Relaxed structures from a DFT study of interstitial H in amorphous In-Sn-Zn oxide (In:Sn:Zn = 1:1:1)

They can include metastable forms and reference structures, such as a clean host or a free molecule. Learned potentials proposed many of the starting structures, and made any amorphous part.

A periodic cell (HIn20O90Sn20Zn20, charge +1), relaxed in r2SCAN:
151
Lattice="12.3574 0 0 0 12.3574 0 0 0 12.3574" pbc="T T T"
O 9.555 5.567 0.062
O 0.085 7.59 0.096
In 10.271 7.72 0.143
Zn 6.455 9.177 0.082
O 11.672 1.049 0.185
O 11.799 4.029 0.299
O 10.682 9.803 0.365
In 0.818 5.674 0.588
O 1.801 9.967 0.755
O 8.25 8.859 0.877
O 4.15 0.175 1.04
Zn 5.971 0.591 1.093
O 7.069 2.151 1.243
Sn 9.152 10.862 1.151
O 2.465 7.037 1.343
O 7.065 11.237 1.342
O 6.7 6.402 1.443
Zn 12.269 9.774 1.414
Sn 4.596 6.711 1.454
O 4.935 8.802 1.477
O 1.21 2.015 1.608
In 3.671 10.587 1.555
O 4.521 4.55 1.655
O 9.7 0.328 1.988
Zn 2.823 1.123 2.166
Sn 11.735 1.054 2.224
Zn 6.366 3.998 2.188
In 10.435 4.822 2.174
O 9.833 7.104 2.181
O 10.528 2.721 2.303
O 0.008 5.76 2.459
Sn 7.915 7.607 2.504
O 12.107 11.454 2.457
Sn 8.634 1.957 2.583
O 8.264 4.026 2.635
O 2.531 11.702 3.044
O 0.002 8.647 3.117
O 9.038 10.342 3.163
Zn 3.612 4.138 3.334
In 1.493 7.107 3.369
O 5.011 10.807 3.4
Sn 7.033 10.932 3.369
O 4.704 6.757 3.451
O 7.198 0.626 3.561
O 6.893 8.885 3.62
Zn 10.974 7.34 3.764
O 3.229 2.201 3.872
In 4.806 8.741 3.926
In 0.996 10.518 3.854
O 2.609 8.931 4.009
O 5.537 3.933 4.122
O 7.87 6.373 4.114
O 12.185 1.415 4.156
O 2.421 5.354 4.179
O 10.416 5.384 4.314
Zn 3.762 11.839 4.527
O 9.044 2.293 4.618
Zn 8.736 4.281 4.552
Zn 5.973 5.754 4.572
In 9.803 10.358 5.101
In 1.479 1.972 5.24
Zn 10.751 1.601 5.437
In 4.8 2.456 5.436
O 9.911 8.213 5.402
O 11.91 10.306 5.405
O 7.455 10.911 5.415
O 0.518 6.821 5.473
In 7.801 0.818 5.588
Zn 11.672 5.113 5.674
O 2.064 11.737 5.743
O 9.702 12.288 5.888
Sn 8.395 6.895 6.031
Zn 2.749 8.986 5.959
O 4.752 9.402 5.997
O 4.943 12.354 5.956
O 0.84 3.89 6.095
O 6.356 6.944 6.081
Sn 2.157 5.559 6.161
O 8.268 4.907 6.31
O 3.451 7.141 6.332
Zn 12.005 8.384 6.362
O 6.557 2.173 6.526
O 3.068 2.006 6.598
O 3.91 4.383 6.693
O 0.086 1.093 6.814
Sn 6.051 10.766 6.88
H 4.566 5.04 6.96
Sn 0.462 11.379 6.98
O 1.332 9.402 7.118
O 10.149 2.304 7.348
Sn 5.086 7.756 7.383
In 3.331 0.156 7.519
O 11.019 4.944 7.534
Zn 10.077 0.201 7.795
In 8.846 3.823 7.941
O 8.979 7.178 7.942
O 11.144 10.905 7.932
In 12.076 2.965 7.982
O 6.56 9.083 7.959
O 7.256 12.038 7.954
O 1.639 6.06 8.06
Zn 3.319 3.095 8.329
O 11.79 8.023 8.341
O 4.685 11.157 8.329
In 6.223 1.474 8.51
O 1.643 11.856 8.566
In 1.631 8.111 8.75
O 3.776 8.579 8.754
Sn 10.711 6.409 8.933
O 5.713 6.54 8.857
O 4.207 1.484 8.99
O 1.479 3.302 8.953
O 7.112 3.282 9.063
O 9.254 0.628 9.427
In 7.902 8.22 9.435
Zn 5.907 4.752 9.457
O 8.914 10.036 9.502
O 3.814 4.479 9.726
O 9.355 4.974 9.654
In 11.013 9.73 9.706
Sn 1.758 5.062 9.828
Sn 4.457 10.092 9.974
Sn 7.822 11.59 10.034
O 11.995 5.375 10.222
O 11.566 2.525 10.313
O 10.073 7.81 10.391
O 1.063 9.541 10.369
O 6.621 0.749 10.498
O 1.998 6.932 10.524
Zn 4.951 7.223 10.527
Sn 1.32 11.617 10.523
O 11.678 11.654 10.529
O 6.307 10.294 10.748
O 3.321 11.451 10.848
Zn 3.894 0.977 11.006
Sn 10.367 0.885 11.057
O 1.84 1.129 11.133
Sn 10.444 4.176 11.149
O 6.895 7.596 11.124
In 7.124 2.575 11.432
O 6.46 4.545 11.389
O 3.912 8.799 11.402
O 9.234 2.585 11.595
O 1.938 4.192 11.796
O 8.964 11.884 11.759
O 4.949 2.268 11.864
In 4.239 4.152 11.872
O 4.287 6.21 11.943
Sn 0.696 2.473 12.036
Zn 7.581 5.963 12.035
Sn 1.961 8.35 11.96

A periodic cell (HIn20O90Sn20Zn20, charge +1), relaxed in HSE06:
151
Lattice="12.3574 0 0 0 12.3574 0 0 0 12.3574" pbc="T T T"
O 9.566 5.567 0.057
O 0.094 7.583 0.083
In 10.287 7.725 0.148
Zn 6.46 9.155 0.064
O 11.659 1.051 0.188
O 11.802 4.031 0.294
O 10.671 9.798 0.418
In 0.819 5.676 0.572
O 1.814 9.943 0.773
O 8.242 8.864 0.886
O 4.154 0.161 1.062
Zn 5.977 0.566 1.129
Sn 9.142 10.864 1.162
O 7.07 2.138 1.25
O 2.472 7.028 1.331
O 6.7 6.43 1.427
Sn 4.601 6.718 1.449
Zn 12.28 9.811 1.426
O 7.081 11.236 1.365
O 4.922 8.803 1.465
O 1.198 1.997 1.589
In 3.669 10.582 1.566
O 4.524 4.56 1.654
O 9.703 0.329 1.992
Zn 2.811 1.11 2.177
Sn 11.733 1.062 2.22
Zn 6.349 3.966 2.212
In 10.454 4.818 2.166
O 9.822 7.107 2.171
O 10.517 2.722 2.283
O 0.015 5.771 2.437
Sn 7.912 7.604 2.498
O 12.128 11.478 2.488
Sn 8.638 1.953 2.582
O 8.251 4.007 2.643
O 0.015 8.65 3.127
O 2.537 11.683 3.052
O 9.036 10.362 3.18
Zn 3.603 4.163 3.336
O 4.719 6.769 3.438
In 1.495 7.114 3.354
O 5.022 10.791 3.4
Sn 7.036 10.92 3.38
O 7.204 0.613 3.551
O 6.894 8.883 3.604
Zn 10.967 7.345 3.748
O 3.21 2.224 3.875
In 4.811 8.74 3.924
In 1.003 10.511 3.871
O 2.615 8.923 4.021
O 12.185 1.465 4.139
O 5.515 3.942 4.142
O 7.876 6.389 4.117
O 2.419 5.387 4.191
O 10.435 5.374 4.285
Zn 8.756 4.28 4.542
Zn 3.764 11.801 4.537
O 9.046 2.276 4.609
Zn 5.979 5.769 4.575
In 9.809 10.36 5.1
In 1.467 2.005 5.231
Zn 10.751 1.578 5.433
In 4.774 2.467 5.437
O 9.892 8.219 5.405
O 11.906 10.307 5.414
O 7.436 10.918 5.423
O 0.519 6.828 5.482
In 7.794 0.811 5.562
Zn 11.669 5.143 5.678
O 2.062 11.687 5.744
O 9.683 12.278 5.898
Sn 8.399 6.899 6.034
Zn 2.76 8.979 5.973
O 4.769 9.384 5.997
O 4.929 12.317 5.969
O 0.841 3.906 6.091
O 6.376 6.945 6.097
Sn 2.148 5.579 6.167
O 8.313 4.919 6.304
O 3.461 7.134 6.347
Zn 12.017 8.389 6.383
O 6.524 2.125 6.495
O 3.056 1.982 6.58
O 3.868 4.381 6.707
O 0.083 1.087 6.79
Sn 6.045 10.76 6.892
H 4.507 5.035 7.009
Sn 0.471 11.377 6.974
O 1.336 9.395 7.135
O 10.164 2.325 7.36
Sn 5.093 7.754 7.385
In 3.341 0.146 7.509
O 11.031 4.967 7.542
Zn 10.096 0.211 7.796
In 8.866 3.845 7.942
O 8.986 7.178 7.946
O 11.17 10.917 7.94
In 12.08 2.985 7.955
O 6.559 9.078 7.962
O 7.233 12.023 7.983
O 1.646 6.07 8.068
Zn 3.292 3.081 8.329
O 4.665 11.132 8.324
O 11.793 8.024 8.361
In 6.238 1.479 8.5
O 1.642 11.876 8.55
O 5.663 6.509 8.834
In 1.643 8.113 8.765
O 3.79 8.577 8.762
O 1.454 3.318 8.944
Sn 10.718 6.415 8.949
O 4.223 1.482 8.961
O 7.12 3.292 9.002
O 9.274 0.603 9.436
Zn 5.905 4.735 9.449
In 7.919 8.237 9.422
O 8.915 10.045 9.513
O 3.788 4.463 9.74
O 9.38 4.972 9.654
In 11.01 9.738 9.693
Sn 1.753 5.064 9.83
Sn 4.452 10.097 9.979
Sn 7.823 11.597 10.04
O 11.997 5.375 10.222
O 11.565 2.523 10.338
O 10.089 7.825 10.399
O 1.088 9.548 10.371
O 6.649 0.773 10.485
O 2.001 6.929 10.531
Zn 4.93 7.221 10.503
Sn 1.319 11.622 10.495
O 11.686 11.639 10.547
O 6.296 10.315 10.747
O 3.31 11.459 10.826
Zn 3.88 0.994 10.982
Sn 10.363 0.882 11.065
O 1.818 1.126 11.124
O 6.899 7.598 11.082
Sn 10.447 4.171 11.153
O 6.472 4.527 11.371
O 3.902 8.802 11.391
In 7.117 2.567 11.456
O 9.228 2.584 11.572
O 1.923 4.19 11.791
O 8.967 11.877 11.765
O 4.935 2.279 11.855
In 4.237 4.159 11.871
O 4.32 6.205 11.947
Sn 0.682 2.468 12.03
Zn 7.572 5.965 12.021
Sn 1.963 8.351 11.961

A periodic cell (In20O90Sn20Zn20), relaxed in r2SCAN:
150
Lattice="12.3574 0 0 0 12.3574 0 0 0 12.3574" pbc="T T T"
O 9.544 5.567 0.045
O 0.076 7.593 0.104
In 10.26 7.718 0.137
Zn 6.464 9.208 0.1
O 11.666 1.04 0.169
O 11.792 4.032 0.293
O 10.686 9.802 0.366
In 0.821 5.676 0.586
O 1.8 9.968 0.764
O 8.261 8.841 0.883
O 4.157 0.178 1.058
Zn 5.973 0.596 1.098
Sn 9.152 10.856 1.14
O 7.074 2.152 1.213
O 2.456 7.043 1.346
O 7.059 11.209 1.319
O 6.694 6.368 1.441
Zn 12.267 9.755 1.43
Sn 4.585 6.726 1.45
O 4.937 8.808 1.473
O 1.201 2.007 1.593
O 4.516 4.564 1.624
In 3.664 10.594 1.574
O 9.698 0.325 1.966
Sn 11.732 1.042 2.207
Zn 2.836 1.149 2.169
Zn 6.385 4.073 2.172
In 10.444 4.816 2.175
O 9.838 7.088 2.178
O 10.529 2.712 2.292
O 0.013 5.75 2.458
Sn 7.914 7.576 2.497
O 12.118 11.449 2.456
Sn 8.628 1.958 2.557
O 8.285 4.033 2.602
O 0.001 8.645 3.124
O 2.54 11.735 3.059
O 9.041 10.345 3.155
Zn 3.599 4.153 3.281
O 4.698 6.765 3.446
In 1.492 7.103 3.401
O 5.011 10.799 3.402
Sn 7.032 10.907 3.352
O 7.199 0.6 3.51
O 6.89 8.866 3.598
O 3.202 2.26 3.849
Zn 10.975 7.339 3.766
In 4.802 8.739 3.947
In 1.008 10.529 3.869
O 2.607 8.942 4.003
O 12.157 1.407 4.142
O 5.558 3.976 4.07
O 7.864 6.352 4.107
O 2.421 5.351 4.17
O 10.42 5.38 4.318
Zn 8.725 4.29 4.535
Zn 3.786 11.882 4.531
O 9.003 2.295 4.598
Zn 5.933 5.765 4.626
In 9.783 10.365 5.107
In 1.454 2.007 5.191
Zn 10.716 1.601 5.416
O 9.895 8.215 5.388
O 11.889 10.301 5.402
O 7.448 10.888 5.401
In 7.726 0.818 5.547
In 4.714 2.72 5.527
O 0.529 6.821 5.465
Zn 11.712 5.15 5.669
O 2.067 11.618 5.734
O 9.652 12.306 5.869
Sn 8.402 6.892 6.018
Zn 2.745 9.041 5.967
O 4.747 9.379 6.007
O 4.957 12.284 5.983
O 0.821 3.88 6.085
O 6.374 7 6.057
Sn 2.28 5.491 6.182
O 8.25 4.906 6.301
O 3.424 7.18 6.324
Zn 12.024 8.371 6.35
O 3.012 1.917 6.549
O 6.499 2.175 6.491
O 3.908 4.373 6.682
O 0.068 1.071 6.784
Sn 6.042 10.737 6.882
Sn 0.45 11.372 6.974
O 1.312 9.392 7.137
O 10.154 2.314 7.334
Sn 5.068 7.697 7.385
In 3.337 0.134 7.509
O 11.009 4.952 7.521
Zn 10.063 0.219 7.765
In 12.094 2.971 7.939
In 8.846 3.83 7.928
O 8.979 7.177 7.932
O 11.118 10.912 7.916
O 7.248 12.03 7.941
O 6.531 9.069 7.968
O 1.635 6.047 8.051
Zn 3.331 3.169 8.217
O 11.781 8.021 8.337
O 4.684 11.151 8.352
In 6.205 1.471 8.472
O 1.634 11.854 8.558
In 1.632 8.088 8.745
O 3.781 8.545 8.774
O 4.189 1.53 8.943
O 1.489 3.292 8.935
Sn 10.705 6.407 8.926
O 5.801 6.577 8.886
O 7.1 3.281 9.029
O 9.251 0.619 9.411
Zn 5.853 4.737 9.37
In 7.868 8.193 9.42
O 8.889 10.017 9.496
O 9.347 4.973 9.645
O 3.81 4.5 9.729
In 10.99 9.726 9.68
Sn 1.757 5.051 9.817
Sn 4.448 10.083 9.983
Sn 7.808 11.586 10.014
O 11.986 5.368 10.213
O 11.564 2.523 10.308
O 10.069 7.806 10.386
O 1.073 9.537 10.368
O 6.612 0.754 10.465
O 1.97 6.922 10.534
Zn 4.975 7.231 10.538
Sn 1.316 11.611 10.514
O 11.672 11.642 10.515
O 6.297 10.303 10.756
O 3.319 11.465 10.839
Zn 3.878 1.008 10.933
Sn 10.361 0.879 11.04
O 1.827 1.128 11.118
Sn 10.439 4.175 11.139
O 6.903 7.617 11.155
O 6.446 4.55 11.346
In 7.107 2.579 11.402
O 3.9 8.804 11.414
O 9.224 2.581 11.57
O 8.958 11.876 11.743
O 4.933 2.267 11.843
O 1.93 4.189 11.789
In 4.247 4.164 11.85
O 4.278 6.226 11.938
Sn 0.687 2.472 12.023
Zn 7.571 5.954 12.011
Sn 1.953 8.352 11.961

A periodic cell (HIn20O90Sn20Zn20, net moment 1 μB), relaxed in r2SCAN:
151
Lattice="12.3574 0 0 0 12.3574 0 0 0 12.3574" pbc="T T T"
O 9.644 5.596 0.065
O 0.173 7.687 0.074
Zn 6.422 9.316 0.106
O 11.71 1.064 0.169
In 10.348 7.75 0.163
O 11.849 4.063 0.291
O 10.676 9.826 0.397
O 1.883 10.077 0.538
In 0.87 5.739 0.558
O 8.223 8.979 0.877
O 4.135 0.264 1.022
Zn 5.97 0.717 1.067
O 7.166 2.187 1.087
Sn 9.163 10.892 1.226
O 2.51 7.122 1.325
Zn 0.006 9.741 1.277
O 7.029 11.311 1.332
Sn 4.635 6.794 1.449
O 4.869 8.905 1.358
O 6.737 6.567 1.471
In 3.648 10.68 1.547
O 1.2 2.066 1.608
O 4.584 4.635 1.605
Zn 6.564 4.227 1.663
O 9.717 0.339 2.06
Zn 2.832 1.228 2.143
In 10.484 4.827 2.119
Sn 11.729 1.046 2.196
O 10.534 2.732 2.203
O 9.825 7.201 2.161
O 12.177 11.453 2.277
O 0.043 5.842 2.42
Sn 8.636 2.051 2.498
Sn 7.932 7.795 2.535
O 8.293 4.137 2.566
O 0.075 8.651 3.038
O 2.433 11.796 3.047
Zn 3.743 4.23 3.261
O 8.943 10.377 3.272
Sn 6.937 11.082 3.349
O 7.163 0.796 3.371
O 4.711 6.854 3.444
In 1.574 7.123 3.414
O 4.867 10.918 3.379
O 6.759 9.053 3.554
Zn 11.051 7.285 3.688
O 3.18 2.312 3.841
In 0.933 10.492 3.77
In 4.743 8.814 4.019
O 2.598 9.011 4.047
O 12.131 1.427 4.123
O 5.56 4.067 4.187
O 2.482 5.325 4.17
O 10.483 5.312 4.211
O 7.918 6.625 4.17
Zn 8.706 4.471 4.5
Zn 3.656 11.991 4.473
O 9.039 2.422 4.561
Zn 6.017 5.859 4.609
In 1.413 2.115 5.143
In 9.773 10.25 5.245
O 11.855 10.705 5.236
O 6.769 11.501 5.325
H 4.719 0.261 5.448
In 7.716 1.033 5.404
Zn 10.685 1.53 5.438
O 0.579 6.724 5.439
O 10.257 8.084 5.383
In 4.621 2.825 5.522
Zn 11.67 5.12 5.652
O 9.496 12.293 5.81
O 2.33 11.415 5.879
O 0.84 3.903 6.097
Sn 8.367 7.224 6.091
Zn 2.765 9.301 6.066
O 4.905 9.423 6.06
Sn 2.253 5.534 6.173
O 6.318 6.998 6.161
O 3.336 7.265 6.226
O 8.289 5.109 6.269
O 8.136 9.314 6.324
Zn 11.976 8.172 6.381
O 2.998 1.827 6.518
O 6.218 1.908 6.484
O 0.078 1.097 6.723
O 3.909 4.373 6.872
Sn 0.351 11.392 6.938
O 1.075 9.375 7.006
Sn 6.537 10.423 6.964
O 10.031 2.331 7.319
Sn 4.918 7.715 7.365
O 11.011 4.946 7.523
In 3.285 0.061 7.595
Zn 9.713 0.033 7.736
O 11.006 10.864 7.843
In 8.765 3.937 7.876
In 11.972 2.928 7.953
O 1.647 6.061 8.042
O 8.976 7.15 8.028
O 7.501 11.909 8.029
O 4.984 11.351 8.099
Zn 3.142 2.994 8.236
O 11.773 7.974 8.386
O 3.547 8.898 8.425
In 6.182 1.322 8.476
O 6.246 9.023 8.467
O 1.532 11.841 8.534
Zn 5.342 4.591 8.571
In 1.586 8.119 8.691
O 5.422 6.468 8.815
O 4.147 1.481 8.949
O 1.377 3.285 8.92
O 6.875 3.362 8.88
Sn 10.693 6.375 8.955
O 9.305 0.631 9.464
In 8.006 8.221 9.526
O 8.959 10.039 9.625
O 3.718 4.381 9.73
O 9.344 4.926 9.667
In 11.053 9.729 9.672
Sn 4.638 10.096 9.718
Sn 1.736 5.044 9.796
Sn 7.883 11.614 10.149
O 11.997 5.375 10.227
O 11.612 2.524 10.319
O 1.061 9.517 10.314
O 6.668 0.809 10.44
O 10.099 7.79 10.432
O 2.001 6.923 10.474
Zn 5.089 7.166 10.541
Sn 1.377 11.558 10.528
O 11.723 11.633 10.509
O 3.419 11.46 10.556
O 6.313 10.443 10.828
Sn 10.432 0.885 11.046
Zn 3.903 0.984 10.975
O 6.941 7.603 11.146
O 4.006 8.781 11.117
O 1.871 1.071 11.175
Sn 10.479 4.164 11.152
In 7.149 2.657 11.293
O 9.263 2.593 11.536
O 4.968 2.3 11.778
O 1.956 4.212 11.781
In 4.315 4.21 11.81
O 9.009 11.943 11.836
O 6.584 4.522 11.916
O 4.277 6.264 11.94
Sn 2.103 8.36 11.866
Sn 0.738 2.486 12.026
Zn 7.696 6.056 12.065

A periodic cell (HIn20O90Sn20Zn20, net moment 1 μB), relaxed in HSE06:
151
Lattice="12.3574 0 0 0 12.3574 0 0 0 12.3574" pbc="T T T"
O 9.654 5.58 0.044
O 0.17 7.696 0.05
Zn 6.391 9.336 0.095
O 11.7 1.072 0.174
In 10.363 7.733 0.153
O 11.846 4.057 0.266
O 10.605 9.802 0.426
In 0.872 5.745 0.494
O 1.865 10.11 0.48
O 8.156 9.03 0.916
O 4.099 0.258 1.04
Zn 5.931 0.688 1.168
O 7.121 2.176 1.208
Zn 12.336 9.77 1.206
O 2.512 7.142 1.284
Sn 9.13 10.909 1.254
Sn 4.623 6.817 1.422
O 4.837 8.925 1.356
O 7.011 11.349 1.395
O 6.724 6.566 1.456
O 1.174 2.056 1.603
O 4.585 4.664 1.585
In 3.608 10.685 1.569
Zn 6.554 4.273 1.706
O 9.699 0.366 2.046
In 10.53 4.812 2.083
O 9.787 7.221 2.131
Sn 11.723 1.044 2.193
Zn 2.793 1.218 2.183
O 10.543 2.732 2.234
O 12.087 11.44 2.258
O 0.066 5.838 2.353
Sn 8.652 2.064 2.539
Sn 7.901 7.803 2.515
O 8.307 4.133 2.559
O 0.06 8.633 2.998
O 2.356 11.778 3.019
Zn 3.706 4.275 3.213
O 8.919 10.445 3.315
O 7.218 0.787 3.441
O 4.72 6.88 3.411
In 1.55 7.128 3.374
O 4.856 10.943 3.415
Sn 6.918 11.085 3.397
O 6.751 9.066 3.558
Zn 11.014 7.294 3.661
In 0.857 10.469 3.708
O 3.144 2.375 3.828
In 4.735 8.821 4.01
O 2.584 9.036 4.045
O 12.155 1.405 4.114
O 5.554 4.099 4.196
O 10.524 5.329 4.157
O 2.485 5.384 4.16
O 7.911 6.665 4.162
Zn 8.733 4.544 4.455
Zn 3.528 11.722 4.529
O 9.061 2.447 4.595
Zn 6.011 5.905 4.596
In 1.42 2.091 5.161
In 9.806 10.233 5.236
O 11.886 10.693 5.247
In 7.849 1.004 5.413
O 0.569 6.725 5.431
O 10.248 8.093 5.382
O 6.616 11.586 5.377
Zn 10.745 1.515 5.452
In 4.516 2.911 5.46
Zn 11.669 5.114 5.638
O 9.544 12.258 5.834
H 5.687 0.631 5.979
O 2.413 11.39 6.022
O 0.855 3.897 6.076
Sn 8.364 7.252 6.089
Zn 2.74 9.247 6.076
O 4.927 9.412 6.054
O 8.364 5.165 6.229
Sn 2.22 5.561 6.154
O 6.331 6.992 6.183
O 3.348 7.256 6.228
O 5.947 1.526 6.29
O 8.127 9.353 6.296
Zn 11.966 8.148 6.404
O 3.065 1.726 6.462
O 0.11 1.069 6.723
O 3.848 4.365 6.845
O 1.063 9.351 7.031
Sn 6.539 10.425 6.985
Sn 0.385 11.359 6.951
O 10.064 2.314 7.311
Sn 4.923 7.733 7.358
O 11.016 4.936 7.517
In 3.241 0.064 7.741
Zn 9.788 0.03 7.763
In 8.814 3.953 7.8
O 11.04 10.851 7.851
In 11.981 2.921 7.959
O 1.657 6.061 8.04
O 8.978 7.168 8.024
O 7.474 11.956 8.03
O 4.976 11.352 8.096
Zn 3.139 2.985 8.218
O 6.814 3.343 8.4
O 11.767 7.949 8.404
O 3.553 8.888 8.43
In 6.18 1.339 8.508
Zn 5.313 4.621 8.458
O 6.251 9.032 8.471
O 1.469 11.854 8.589
In 1.586 8.105 8.705
O 5.399 6.477 8.791
O 1.38 3.283 8.904
O 4.165 1.506 8.974
Sn 10.681 6.361 8.957
O 9.332 0.602 9.481
In 8.016 8.226 9.527
O 9.343 4.884 9.635
O 8.949 10.047 9.6
O 3.728 4.381 9.71
In 11.043 9.716 9.662
Sn 4.635 10.096 9.713
Sn 1.749 5.033 9.783
Sn 7.89 11.62 10.149
O 11.986 5.354 10.207
O 11.602 2.505 10.321
O 1.072 9.498 10.307
O 6.73 0.86 10.437
O 10.088 7.784 10.43
O 1.99 6.903 10.488
Zn 5.094 7.175 10.521
O 3.406 11.471 10.501
Sn 1.361 11.526 10.577
O 11.71 11.581 10.571
O 6.304 10.479 10.818
Zn 3.873 0.98 11.037
Sn 10.434 0.859 11.066
Sn 10.475 4.142 11.132
O 6.951 7.604 11.133
O 4.002 8.788 11.108
O 1.848 1.046 11.201
In 7.17 2.573 11.493
O 9.274 2.57 11.563
O 4.967 2.294 11.813
O 1.948 4.201 11.757
In 4.347 4.211 11.778
O 8.987 11.939 11.848
O 6.612 4.483 11.893
O 4.313 6.254 11.924
Sn 2.103 8.366 11.851
Sn 0.731 2.482 12.029
Zn 7.694 6.043 12.045

A periodic cell (HIn20O90Sn20Zn20, charge -1), relaxed in r2SCAN:
151
Lattice="12.3574 0 0 0 12.3574 0 0 0 12.3574" pbc="T T T"
O 9.639 5.595 0.065
O 0.174 7.684 0.078
Zn 6.433 9.312 0.111
O 11.71 1.056 0.162
In 10.348 7.751 0.166
O 11.846 4.066 0.292
O 10.69 9.824 0.403
In 0.87 5.74 0.573
O 1.899 10.062 0.567
O 8.242 8.952 0.878
O 4.151 0.268 1.037
Zn 5.983 0.698 1.099
O 7.166 2.175 1.079
Sn 9.172 10.882 1.226
O 2.512 7.115 1.327
O 4.882 8.881 1.338
Zn 0.016 9.742 1.302
O 7.045 11.28 1.325
Sn 4.64 6.789 1.448
O 6.745 6.546 1.466
O 1.195 2.059 1.597
O 4.579 4.638 1.607
In 3.66 10.682 1.586
Zn 6.559 4.223 1.665
O 9.72 0.337 2.04
In 10.481 4.823 2.127
Sn 11.732 1.04 2.189
Zn 2.834 1.238 2.168
O 10.533 2.728 2.188
O 9.839 7.186 2.169
O 12.175 11.452 2.291
O 0.037 5.849 2.431
Sn 8.637 2.042 2.49
Sn 7.94 7.757 2.538
O 8.288 4.124 2.567
O 0.089 8.668 3.055
O 2.463 11.823 3.055
Zn 3.737 4.241 3.275
O 8.959 10.384 3.27
Sn 6.941 11.049 3.347
O 7.167 0.773 3.352
O 4.735 6.84 3.444
In 1.583 7.145 3.427
O 4.899 10.852 3.369
O 6.8 9.014 3.572
Zn 11.073 7.281 3.693
O 3.11 2.39 3.822
In 0.969 10.532 3.786
In 4.766 8.797 4.025
O 2.615 9.012 4.048
O 12.117 1.426 4.117
O 5.539 4.028 4.202
O 10.48 5.295 4.216
O 2.483 5.361 4.172
O 7.918 6.584 4.174
O 9.04 2.404 4.547
Zn 8.706 4.45 4.512
Zn 3.745 12.038 4.477
Zn 6.009 5.811 4.631
In 1.395 2.126 5.13
In 9.772 10.246 5.247
O 11.856 10.68 5.239
H 4.716 0.571 5.325
O 6.802 11.478 5.319
In 7.7 1.024 5.395
Zn 10.676 1.518 5.438
O 0.574 6.731 5.445
O 10.253 8.072 5.38
In 4.621 2.707 5.502
Zn 11.67 5.136 5.659
O 9.491 12.287 5.815
O 2.287 11.418 5.878
O 0.83 3.915 6.097
Sn 8.365 7.211 6.088
Zn 2.761 9.319 6.062
O 4.91 9.419 6.062
Sn 2.265 5.525 6.174
O 6.314 6.989 6.156
O 3.336 7.264 6.23
O 8.288 5.099 6.281
O 8.143 9.299 6.337
Zn 11.975 8.18 6.383
O 2.921 1.863 6.547
O 6.355 2.059 6.531
O 0.036 1.096 6.721
O 3.929 4.353 6.853
Sn 0.369 11.386 6.929
O 1.075 9.358 7.022
Sn 6.54 10.42 6.959
O 10.013 2.339 7.33
Sn 4.917 7.714 7.363
In 3.283 0.072 7.544
O 11.013 4.953 7.525
Zn 9.733 0.043 7.733
O 11.018 10.867 7.844
In 11.963 2.938 7.938
In 8.718 3.916 7.891
O 1.654 6.059 8.043
O 8.967 7.143 8.03
O 7.491 11.903 8.031
O 4.97 11.346 8.079
Zn 3.12 2.994 8.23
O 11.765 7.97 8.397
O 3.548 8.897 8.424
In 6.192 1.337 8.468
Zn 5.306 4.584 8.535
O 6.245 9.022 8.465
O 1.542 11.857 8.53
In 1.585 8.117 8.693
O 5.418 6.461 8.809
O 4.155 1.478 8.92
O 1.357 3.29 8.932
O 6.859 3.379 8.951
Sn 10.682 6.37 8.956
O 9.301 0.628 9.461
In 8.003 8.224 9.523
O 8.961 10.038 9.619
O 3.701 4.385 9.73
O 9.339 4.919 9.667
In 11.056 9.729 9.667
Sn 4.633 10.102 9.711
Sn 1.725 5.047 9.801
Sn 7.879 11.611 10.142
O 11.986 5.377 10.232
O 11.603 2.525 10.327
O 1.065 9.525 10.322
O 6.662 0.803 10.433
O 10.09 7.787 10.436
O 1.992 6.928 10.478
Zn 5.085 7.167 10.534
Sn 1.379 11.569 10.513
O 11.723 11.636 10.503
O 3.421 11.462 10.563
O 6.315 10.434 10.821
Sn 10.425 0.883 11.046
Zn 3.909 0.987 10.954
O 6.94 7.598 11.141
O 4.001 8.78 11.102
O 1.872 1.079 11.164
Sn 10.473 4.162 11.155
In 7.132 2.66 11.283
O 9.252 2.589 11.532
O 4.958 2.308 11.761
O 1.949 4.217 11.787
In 4.309 4.215 11.808
O 9.012 11.927 11.829
O 6.58 4.521 11.932
O 4.276 6.267 11.936
Sn 2.108 8.363 11.873
Sn 0.735 2.486 12.023
Zn 7.694 6.052 12.055
